{"formula": "NaBiZr₂O₆", "sg": "R3", "case": "at 4 GPa", "xc": "DFT (PBE)", "electron band mass [mₑ]": 0.61}